wurtzite-structure (B4) CoO(0001) with 5.7 bridging OH per nm², standing in for the native oxide of cobalt, reaction O-H* + Hf(NMe2)4 → O-Hf(NMe2)3* + HNMe2 (Hf(NMe2)4 = tetrakis(dimethylamido)hafnium) at a full inhibitor layer of aniline (bound by aniline + OH* → C6H6N* + H2O; 3.6 per nm²), less one molecule per cell,, at a gas pressure of 10 Pa, in a 1.40 nm² simulation cell / transition-state theory on optB88-vdW//r2SCAN+rVV10 (remark: not checked against measurements; other bonds change too; the reference layer relaxed to a lower form; this method nearly closes the oxide's gap; with estimated vibrations) / log10 of the net rate per site in s⁻¹, ignoring competing reactions (150 °C) -2.2 / log10 of the net rate per site in s⁻¹, ignoring competing reactions (250 °C) -2.8 / log10 of the net rate per site in s⁻¹, ignoring competing reactions (350 °C) -3.2
clean Cu(111), reaction [C2H3O2]* + Hf(NMe2)4 → NMe2* + [C2H3O2]Hf(NMe2)3* (Hf(NMe2)4 = tetrakis(dimethylamido)hafnium) at a full inhibitor layer of acetic acid (bound by AcOH → C2H3O2* + ½ H2; 6.7 per nm²), at a gas pressure of 10 Pa, in a 1.48 nm² simulation cell / transition-state theory on optB88-vdW//r2SCAN+rVV10 (remark: not checked against measurements; a lower path may exist; from a constrained structure, not a true saddle; the final products' energy is unknown; with estimated vibrations) / log10 of the net rate per site in s⁻¹, ignoring competing reactions (150 °C) -29.9 / log10 of the net rate per site in s⁻¹, ignoring competing reactions (250 °C) -25.2 / log10 of the net rate per site in s⁻¹, ignoring competing reactions (350 °C) -22.0
amorphous SiO2 with 4.1 OH per nm², reaction Ru(tmm)(CO)3 → Ru(tmm)(CO)2* + CO (Ru(tmm)(CO)3 = tricarbonyl(trimethylenemethane)ruthenium) at a full inhibitor layer of tris(dimethylamino)(methyl)silane (bound by SiMe(NMe2)3 + H* → SiC5H15N2* + C2H7N; 1.4 per nm²), 1.45 nm² cell, gas at 10 Pa / transition-state theory on HSE06-D3(BJ)//r2SCAN+rVV10 (remark: not checked against measurements; one patch of a glass that a learned potential made; the slab has a lower form; with estimated vibrations) / log10 of the net rate per site in s⁻¹, ignoring competing reactions (150 °C) -17.4 / log10 of the net rate per site in s⁻¹, ignoring competing reactions (250 °C) -14.4 / log10 of the net rate per site in s⁻¹, ignoring competing reactions (350 °C) -12.3
hydroxylated monoclinic ZrO2(-111) with 4.5 bridging OH nm⁻², reaction MoCl5 → MoCl4* + Cl* at a full inhibitor layer of aniline (bound by aniline + OH* → C6H6N* + H2O; 2.3 per nm²), less one molecule per cell,, at a gas pressure of 10 Pa, in a 1.33 nm² simulation cell / transition-state theory on rev-vdW-DF2//r2SCAN+rVV10 (remark: not checked against measurements; the product can fall back, so it assumes a further step that takes 1 s; with estimated vibrations) / log10 of the net rate per site in s⁻¹, ignoring competing reactions (250 °C) 1.6 / log10 of the net rate per site in s⁻¹, ignoring competing reactions (400 °C) 1.2 / log10 of the net rate per site in s⁻¹, ignoring competing reactions (550 °C) -0.9
GaN(0001), with OH on three in four of the top Ga atoms and H2O on the rest, reaction OH* + aniline → NHPh* + H2O, 1.05 nm² cell, gas at 10 Pa / transition-state theory on HSE06-D3(BJ)//r2SCAN+rVV10 (remark: r2SCAN+rVV10 missed its lab check on sticking probabilities; other bonds change too; the polar slab has an unscreened field; the slab has a lower form) / log10 of the net rate per site in s⁻¹, ignoring competing reactions (150 °C) -7.1 / log10 of the net rate per site in s⁻¹, ignoring competing reactions (250 °C) -6.3 / log10 of the net rate per site in s⁻¹, ignoring competing reactions (350 °C) -5.8 / log10 of the net rate per site in s⁻¹, ignoring competing reactions (450 °C) -5.5
bare Mo(110), reaction MoCl5 → MoCl4* + Cl* at a full inhibitor layer of pivalic acid (bound by tBuCOOH → C5H9O* + O* + ½ H2; 2.6 per nm²), less one molecule per cell,, 1.54 nm² cell, gas at 10 Pa / transition-state theory on r2SCAN+rVV10 (remark: not checked against measurements; an upper limit; with estimated vibrations) / log10 of the net rate per site in s⁻¹, ignoring competing reactions (250 °C) 4.1 / log10 of the net rate per site in s⁻¹, ignoring competing reactions (400 °C) 4.1 / log10 of the net rate per site in s⁻¹, ignoring competing reactions (550 °C) 4.0
a-Si3N4 surface bearing 4.3 NH2 groups and 4.3 NH groups per nm², reaction [C2H3O2]* + Ru(PhEt)(Et-chd) → [C2H3O2]Ru(PhEt)* + Et-chd (Ru(PhEt)(Et-chd) = (1-ethyl-1,4-cyclohexadiene)(ethylbenzene)ruthenium) at a full inhibitor layer of acetic acid (bound by AcOH + NH2* → C2H3O2* + NH3; 4.3 per nm²), at a gas pressure of 10 Pa, in a 1.16 nm² simulation cell / transition-state theory on optB88-vdW//r2SCAN+rVV10 (remark: not checked against measurements; crowded by its periodic images; from a constrained structure, not a true saddle; its edge-sharing tetrahedra may be unusually reactive; one patch of a glass that a learned potential made; the products lie above the transition state; the slab has a lower form; with estimated vibrations) / log10 of the net rate per site in s⁻¹, ignoring competing reactions (150 °C) -15.9 / log10 of the net rate per site in s⁻¹, ignoring competing reactions (250 °C) -12.6 / log10 of the net rate per site in s⁻¹, ignoring competing reactions (350 °C) -10.5
amorphous WO3 with 4.1 OH/nm² (model of the native oxide on W), reaction [C4H9S]* + MoCl5 → Cl* + [C4H9S]MoCl4 at a full inhibitor layer of butanethiol (bound by BuSH + OH* → C4H9S* + H2O; 4.1 per nm²), less one molecule per cell,, at a gas pressure of 10 Pa, in a 1.46 nm² simulation cell / transition-state theory on HSE06-D3(BJ)//r2SCAN+rVV10 (remark: not checked against measurements; from a constrained structure, not a true saddle; one patch of a glass that a learned potential made; with estimated vibrations) / log10 of the net rate per site in s⁻¹, ignoring competing reactions (250 °C) 1.2 / log10 of the net rate per site in s⁻¹, ignoring competing reactions (400 °C) 1.4 / log10 of the net rate per site in s⁻¹, ignoring competing reactions (550 °C) 1.2
amorphous Al2O3 film surface with an areal OH density of 7.2/nm², reaction OH* + PhSH → SPh* + H2O (PhSH = benzenethiol), at a gas pressure of 10 Pa, in a 1.11 nm² simulation cell / transition-state theory on HSE06-D3(BJ)//r2SCAN+rVV10 (remark: r2SCAN+rVV10 missed its lab check on sticking probabilities; a lower path may exist; one patch of a glass that a learned potential made; the slab has a lower form) / log10 of the net rate per site in s⁻¹, ignoring competing reactions (150 °C) 1.0 / log10 of the net rate per site in s⁻¹, ignoring competing reactions (250 °C) 0.6 / log10 of the net rate per site in s⁻¹, ignoring competing reactions (350 °C) 0.1 / log10 of the net rate per site in s⁻¹, ignoring competing reactions (450 °C) -0.2
Cu2O(100) with 5.6 bridging OH per nm² (a model of copper's native oxide), reaction O-H* + MoCl5 → O-MoCl4* + HCl at a full inhibitor layer of (dimethylamino)trimethylsilane (bound by SiMe3(NMe2) + H* → SiC3H9* + C2H7N; 2.8 per nm²), less one molecule per cell,, 1.43 nm² cell, gas at 10 Pa / transition-state theory on HSE06-D3(BJ)//r2SCAN+rVV10 (remark: not checked against measurements; its electronic state is in doubt; with estimated vibrations) / log10 of the net rate per site in s⁻¹, ignoring competing reactions (250 °C) 3.1 / log10 of the net rate per site in s⁻¹, ignoring competing reactions (400 °C) 4.1 / log10 of the net rate per site in s⁻¹, ignoring competing reactions (550 °C) 4.0
Si(100)-(2×1), with one Cl on each dimer atom, reaction Cl* + Ge2H6 → H* + GeH2(GeH3)Cl, 1.18 nm² cell, gas at 10 Pa / transition-state theory on r2SCAN+rVV10 (remark: this method missed its lab check on sticking probabilities) / log10 of the net rate per site in s⁻¹, ignoring competing reactions (150 °C) -16.4 / log10 of the net rate per site in s⁻¹, ignoring competing reactions (250 °C) -13.3 / log10 of the net rate per site in s⁻¹, ignoring competing reactions (350 °C) -11.1 / log10 of the net rate per site in s⁻¹, ignoring competing reactions (450 °C) -9.5
amorphous HfO2 with 6.7 OH per nm², reaction O-H* + HfCl4 → O-HfCl3* + HCl at a full inhibitor layer of pyrrole (bound by pyrrole + OH* → C4H4N* + H2O; 3.3 per nm²), 1.19 nm² cell, gas at 10 Pa / transition-state theory on optB88-vdW//r2SCAN+rVV10 (remark: not checked against measurements; from a constrained structure, not a true saddle; one patch of a glass that a learned potential made; the true top may be higher; with estimated vibrations) / log10 of the net rate per site in s⁻¹, ignoring competing reactions (150 °C) -2.4 / log10 of the net rate per site in s⁻¹, ignoring competing reactions (250 °C) -2.2 / log10 of the net rate per site in s⁻¹, ignoring competing reactions (350 °C) -2.0
amorphous Ta2O5 with 4.7 OH per nm², reaction O-[C4H12NSi]* + Ru(EtCp)2 → O-Ru(EtCp)* + [C4H12NSi]EtCp (Ru(EtCp)2 = bis(ethylcyclopentadienyl)ruthenium) at a full inhibitor layer of bis(dimethylamino)dimethylsilane (bound by SiMe2(NMe2)2 + H* → SiC4H12N* + C2H7N; 3.1 per nm²), less one molecule per cell,, 1.27 nm² cell, gas at 10 Pa / transition-state theory on optB88-vdW//r2SCAN+rVV10 (remark: not checked against measurements; from a constrained structure, not a true saddle; one patch of a glass that a learned potential made; the final products' energy is unknown; the slab has a lower form; with estimated vibrations) / log10 of the net rate per site in s⁻¹, ignoring competing reactions (150 °C) -49.6 / log10 of the net rate per site in s⁻¹, ignoring competing reactions (250 °C) -40.6 / log10 of the net rate per site in s⁻¹, ignoring competing reactions (350 °C) -34.4
amorphous TiO2 film surface with an areal OH density of 4.1/nm², reaction [C4H9S]* + HfCl4 → Cl* + [C4H9S]HfCl3 at a full inhibitor layer of butanethiol (bound by BuSH + OH* → C4H9S* + H2O; 2.7 per nm²), at a gas pressure of 10 Pa, in a 1.46 nm² simulation cell / transition-state theory on ωB97M-V//r2SCAN+rVV10 (remark: not checked against measurements; in the adsorbed product the ligand only bridges to the surface; no saddle was found; one patch of a glass that a learned potential made; the product can fall back, so it assumes a further step that takes 1 s; the products lie above the transition state; with estimated vibrations) / log10 of the net rate per site in s⁻¹, ignoring competing reactions (150 °C) -9.2 / log10 of the net rate per site in s⁻¹, ignoring competing reactions (250 °C) -6.5 / log10 of the net rate per site in s⁻¹, ignoring competing reactions (350 °C) -2.3
clean W(110), reaction Mo(C6H6)2 → C12H11Mo* + H* (by C-H scission) at a full inhibitor layer of aniline (bound by aniline → C6H6N* + ½ H2; 2.0 per nm²), less one molecule per cell,, at a gas pressure of 10 Pa, in a 1.48 nm² simulation cell / transition-state theory on r2SCAN+rVV10 (remark: not checked against measurements; a structure isn't fully relaxed; an unconfirmed saddle; with estimated vibrations) / log10 of the net rate per site in s⁻¹, ignoring competing reactions (150 °C) 4.2 / log10 of the net rate per site in s⁻¹, ignoring competing reactions (250 °C) 4.2 / log10 of the net rate per site in s⁻¹, ignoring competing reactions (350 °C) 4.1
clean Ru(0001), reaction Ti(NMe2)4 → Ti(NMe2)3* + NMe2* (Ti(NMe2)4 = tetrakis(dimethylamido)titanium) at a full inhibitor layer of acetic acid (bound by AcOH → C2H3O2* + ½ H2; 7.6 per nm²), at a gas pressure of 10 Pa, in a 1.57 nm² simulation cell / transition-state theory on r2SCAN+rVV10 (remark: not checked against measurements; from a constrained structure, not a true saddle; the final products' energy is unknown; the inhibitors move aside, over an unknown barrier; with estimated vibrations) / log10 of the net rate per site in s⁻¹, ignoring competing reactions (150 °C) -75.6 / log10 of the net rate per site in s⁻¹, ignoring competing reactions (250 °C) -62.5 / log10 of the net rate per site in s⁻¹, ignoring competing reactions (350 °C) -53.5
amorphous MoO3 with 4.1 × 10¹⁴ OH/cm² (model of Mo native oxide), reaction O-H* + HfCl4 → O-HfCl3* + HCl at a full inhibitor layer of 3-hexyne (bound by hexyne + H* → C6H11*; 2.7 per nm²), less one molecule per cell,, at a gas pressure of 10 Pa, in a 1.46 nm² simulation cell / transition-state theory on HSE06-D3(BJ)//r2SCAN+rVV10 (remark: not checked against measurements; a surface atom is drawn up, over an unknown barrier; from a constrained structure, not a true saddle; one patch of a glass that a learned potential made; the products lie above the transition state; with estimated vibrations) / log10 of the net rate per site in s⁻¹, ignoring competing reactions (150 °C) 3.9 / log10 of the net rate per site in s⁻¹, ignoring competing reactions (250 °C) 3.7 / log10 of the net rate per site in s⁻¹, ignoring competing reactions (350 °C) 3.5
TiN(100) (clean surface), reaction RuCp2 → C10H9Ru* + H* (by C-H scission, with the H going to the surface's N; RuCp2 = bis(cyclopentadienyl)ruthenium) at a full inhibitor layer of bis(dimethylamino)dimethylsilane (bound by SiMe2(NMe2)2 → SiC4H12N* + C2H6N*; 1.1 per nm²), less one molecule per cell,, at a gas pressure of 10 Pa, in a 1.78 nm² simulation cell / transition-state theory on r2SCAN+rVV10 (remark: not checked against measurements; the product can fall back, so it assumes a further step that takes 1 s; with estimated vibrations) / log10 of the net rate per site in s⁻¹, ignoring competing reactions (150 °C) -8.9 / log10 of the net rate per site in s⁻¹, ignoring competing reactions (250 °C) -9.5 / log10 of the net rate per site in s⁻¹, ignoring competing reactions (350 °C) -9.9
bare Pt(111), reaction HfCp2Me2 → Hf(C5H5)Me2* + C5H5* (HfCp2Me2 = bis(cyclopentadienyl)dimethylhafnium), 1.07 nm² cell, gas at 10 Pa / transition-state theory on rev-vdW-DF2//r2SCAN+rVV10 (remark: this method missed its lab check on sticking probabilities; a higher saddle may lie on the way; a lower, reacted state exists; its electronic state is in doubt; the product can fall back, so it assumes a further step that takes 1 s) / log10 of the net rate per site in s⁻¹, ignoring competing reactions (150 °C) 4.1 / log10 of the net rate per site in s⁻¹, ignoring competing reactions (250 °C) 3.8 / log10 of the net rate per site in s⁻¹, ignoring competing reactions (350 °C) 1.1 / log10 of the net rate per site in s⁻¹, ignoring competing reactions (450 °C) -1.1
amorphous Si2N2O (1.7 NH2/nm², 3.4 OH/nm², 3.4 NH/nm²), reaction O-H* + AsH3 → O-AsH2* + H2, at a gas pressure of 10 Pa, in a 1.18 nm² simulation cell / transition-state theory on HSE06-D3(BJ)//r2SCAN+rVV10 (remark: r2SCAN+rVV10 missed its lab check on sticking probabilities; its edge-sharing tetrahedra may be unusually reactive; one patch of a glass that a learned potential made; the slab has a lower form; with estimated vibrations) / log10 of the net rate per site in s⁻¹, ignoring competing reactions (150 °C) -24.9 / log10 of the net rate per site in s⁻¹, ignoring competing reactions (250 °C) -19.9 / log10 of the net rate per site in s⁻¹, ignoring competing reactions (350 °C) -16.6 / log10 of the net rate per site in s⁻¹, ignoring competing reactions (450 °C) -14.1
bare Co(0001), reaction Mo(MeCp)(CO)2(NO) → Mo(MeCp)(CO)2* + NO* (Mo(MeCp)(CO)2(NO) = dicarbonyl(methylcyclopentadienyl)(nitrosyl)molybdenum), 0.84 nm² cell, gas at 10 Pa / transition-state theory on optB88-vdW//r2SCAN+rVV10 (remark: r2SCAN+rVV10 missed its lab check on sticking probabilities; a higher saddle may lie on the way; other bonds change too; the product can fall back, so it assumes a further step that takes 1 s; with estimated vibrations) / log10 of the net rate per site in s⁻¹, ignoring competing reactions (150 °C) 3.1 / log10 of the net rate per site in s⁻¹, ignoring competing reactions (250 °C) 2.7 / log10 of the net rate per site in s⁻¹, ignoring competing reactions (350 °C) 2.4 / log10 of the net rate per site in s⁻¹, ignoring competing reactions (450 °C) 2.2